LDA predicts that AlGaB3N2P3 (Cm, monoclinic) (remark: doubtful: the cell and its end members may not have kept one structure) has a mixing energy relative to Al2B3N2P3 and Ga2B3N2P3 in the Cm structure of 36.50 meV per atom.